DFT results

CrWN2 (space group R3m); MACE-MPA-0 (machine-learned potential) (remark: not the ground state); mean atomic volume 9.2 Å^3/atom
monoclinic Ag$_4$Cu$_3$ (space group C2/m, #12), (001)-oriented surface, 7.5 Å thick layer; r²SCAN; electron work function 4.04 eV
monoclinic SnGe$_3$SeTe$_3$ (space group Pm, #6); SG4; calculated widest band gap in the vicinity of the Fermi level 0.273 eV; calculated HOMO-LUMO energy gap ΔE$_{HL}$ 0.273 eV
MgSiO$_3$ post-perovskite, Mn replacing Si, 1 in every 6 substituted; HSE; substitutional energy 3.30 eV
rhombohedral MgMn$_2$F$_6$ (space group R$\bar{3}$, #148), (0001)-oriented surface, 15.2 Å thick layer; GGA-PBEsol; maximum local spin moment 4.325 μ_B
HfV3Ga2N2 (space group P3m1), C substituting for N (next to 3 Hf and 3 V), 1 in 8; PBEsol+DMFT; highest long-lived on-site d-electron moment in the paramagnetic (PM) phase 0.464 μ_B; largest instantaneous d-shell magnetic moment 1.874 μ_B
tetragonal AgCuAl$_3$ (space group I4mm, #107); DFT-LDA; density of states within about 0.2 eV of the Fermi energy 0.338 states/eV per atom
Ru4PdSi5 (space group P4/mmm), (110) surface, 8.3 Å film; HSE; density of states within about 0.2 eV of the Fermi energy 0.304 states/eV per atom
trigonal SrInAlGe$_2$ (space group P3m1, #156), Tl replacing Al, 1 in every 9 substituted; mBEEF; density of states within about 0.4 eV of the Fermi energy 0.117 states/eV per atom
Ni3Fe (space group P4/nmm), (100) surface, 7.3 Å film; GGA-PBEsol; surface formation energy 2.77 J m⁻²
monoclinic La$_4$Y$_2$C$_3$Se$_3$ (space group C2/m, #12); HSE; ΔE$_f$ -1.22 eV atom⁻¹
tetragonal Ti$_3$Ag (space group P4/nmm, #129), Au replacing Ag, 1 in every 8 substituted; GGA-PBEsol; substitutional energy -0.63 eV
tetragonal YPt$_3$As (space group I4mm, #107); GGA-PBEsol (remark: without LO-TO splitting); maximum zone-center phonon frequency (no LO-TO splitting) 309 cm-1
trigonal YNb$_3$Fe$_8$ (space group P3m1, #156), neutral Nb vacancy (next to 12 Fe and 4 Nb), 36-site supercell, all Δμ = 0 relative to the elemental phases; r²SCAN; formation energy 3.20 eV
tetragonal AgHg$_2$AlSe$_4$ (space group I$\bar{4}$2m, #121); r²SCAN; mean atomic volume 27.0 Å^3/atom
Cd5S4Te (space group I-4m2), (100) surface, 8.5 Å film; HSE12; calculated electronic band gap 2.13 eV; vs measured: CdS0.8Te0.2 (alloy, wurtzite, P63mc): optical gap 2.0 eV (film, direct allowed transition, optical transmission)
CaPtSi (space group Pnma), (010) surface, 4.3 Å film; HSE; density of states within about 0.2 eV of the Fermi energy 0.474 states/eV per atom
triclinic Cu$_3$AgBi$_2$O$_8$ (space group P$\bar{1}$, #2); HSE03; maximum local spin moment 0.672 μ_B
tetragonal AgCd$_2$GaSe$_4$ (space group I$\bar{4}$2m, #121); r²SCAN; mean atomic volume 26.8 Å^3/atom
orthorhombic Ga$_3$AlP$_2$Sb$_2$ (space group Pmm2, #25); GAM; incompressibility 55 GPa
trigonal Rh$_2$Pt (space group P$\bar{3}$m1, #164); HSE (remark: doubtful: it includes the strain energy of another functional's geometry); ΔE$_f$ 0.00 eV atom⁻¹
tetragonal ZrS (space group P4/nmm, #129); HSE12s; density of states within about 0.4 eV of the Fermi energy 0.505 states/eV per atom
tetragonal Cd$_2$Hg$_2$ZnTe$_5$ (space group I$\bar{4}$m2, #119), (100)-oriented surface, 9.1 Å thick layer; HSEsol; ionization potential 5.56 eV
Ag6TeO6 (space group R-3), (11-20) surface, 5.1 Å film; HSE03; electron affinity (EA) 4.58 eV
trigonal Ga$_2$Al$_2$NP$_3$ (space group P3m1, #156), (11$\bar{2}$0)-oriented surface, 7.3 Å thick layer; HSE12; ionization potential 6.14 eV
Pr2BiO2 (space group I4/mmm), (100) surface, 5.9 Å film; GGA-PBEsol; surface formation energy 0.93 J m⁻²
cubic ErTl (space group Pm$\bar{3}$m, #221), (110)-oriented surface, 5.3 Å thick layer; r²SCAN; net spin moment 1.59 Bohr magnetons per atom
zircon-type LuVO4 (space group I41/amd); DD-RSH-CAM; calculated widest band gap in the vicinity of the Fermi level 6.229 eV; calculated HOMO-LUMO energy gap ΔE$_{HL}$ 6.229 eV; vs measured: band gap 3.8 eV (single crystal)
CV2 (space group Pbcn), (001) surface, 10.0 Å film; r²SCAN; electron work function 3.28 eV
trigonal BaHfV$_2$O$_8$ (space group P$\bar{3}$m1, #164); MACE-MPA-0 (machine-learned potential); shear modulus (VRH average) 29.98 GPa; modulus of elasticity (Hill average) 78.49 GPa; elastic constant C$_{11}$ 132.9 GPa; elastic constant C$_{12}$ 65.77 GPa; elastic constant C$_{13}$ 36.58 GPa; elastic constant C$_{33}$ 92.64 GPa
RhGe4 (space group P3121), (10-10) surface, 14.3 Å film; optPBE-vdW; electron work function 4.60 eV
RhPCl$_2$, 2D slab; HSE; calculated widest band gap in the vicinity of the Fermi level 3.202 eV; calculated HOMO-LUMO energy gap ΔE$_{HL}$ 3.202 eV